GGA-PBEsol predicts that NaBiSn2O6 (space group R3) has a wavenumber of the lowest-lying optical phonon at the Brillouin zone centre (negative if imaginary) of 122.2 1/cm, a relative permittivity εr (electronic contribution, averaged over directions) of 5.155, a static refractive index n(0) averaged over directions of 2.271 and a double refraction (ne − no) of -0.097.